Calculations on Hf2Sn3O10 (R-3m, no. 166) with DFT (PBE) yield a hole effective mass (harmonic mean over directions) of 1.500 m₀. Calculations on HfRh3 (Pm-3m, no. 221) (-1.2% (001) biaxial strain) with rev-vdW-DF2 yield an average DOS within approximately ±0.2 eV of the Fermi level of 0.896 states/eV per atom, an average band velocity magnitude at E_F of 4.272 10⁵ m/s, an E_strained − E_unstrained of 4.688 meV per atom and a half-trace of the in-plane stress tensor (compression negative) of -4.188 GPa. Calculations on Ti3NiSi8 (Cmmm, no. 65) with revPBE yield a volume per atom of 15.9 Å³/atom. Calculations on Ga4N3As (P3m1, no. 156) with DFT-LDA yield a volume per atom of 13.4 Å³/atom. With DFT (PBE), we obtain for a sheet of CoCl2 (+1% uniaxial strain along the shortest lattice vector) a CBM depth below vacuum of 5.89 eV. With DFT (PBE), we obtain for GeSnSTe (P4/mmm, no. 123) a volume per atom of 26.3 Å³/atom. Calculations on GeHf2O6 (C2, no. 5) with MACE-MPA-0+D3(BJ) (machine-learned potential) yield a compression modulus of 51 GPa. With r²SCAN+rVV10, we obtain for Ga3Al4As7 (R3m, no. 160) (R3m configuration, 29% heteroatomic pairs) a calculated energy band gap of 1.21 eV. Calculations on IrO2 (P42/mnm) (-2% uniaxial strain along [110]) with PET-OMat-S (machine-learned potential) (remark: without LO-TO splitting) yield a top zone-centre optical mode of 762 cm-1. In the lab, unstrained IrO2 (rutile, P42/mnm) shows a highest zone-centre phonon of 752 cm⁻¹ (A1g, highest of Raman-active modes only, Raman scattering). Calculations on NbGe2Sb (P3m1) with rev-vdW-DF2 yield a volume per atom of 24.6 Å³/atom. With DFT (PBE), we obtain for LiPd3 (Pm-3m, no. 221) an average DOS within approximately ±0.2 eV of the Fermi level of 0.989 states/eV per atom and an average band velocity magnitude at E_F of 3.068 10⁵ m/s. Calculations on NaGa4 (I4/mmm, no. 139) (-2.4% (001) biaxial strain) with DFT (PBE) yield a calculated energy band gap of 0.00 eV.